Computed values

crystal	case	functional	remark	adsorption energy before reaction (negative if bound) [eV]
surface-fluorinated bixbyite In2O3(111) (F coverage: 3.4 atoms/nm²)	ligand transfer F* + AlCl(CH3)2 → Cl* + AlF(CH3)2, which hands Cl to a top In atom (originally bonded to 3 O and 3 F), surface unit cell of 1.78 nm²	HSE06-D3(BJ)//r2SCAN+rVV10	not checked against measurements; the reagent may bind far more strongly at the surface's O	-2.49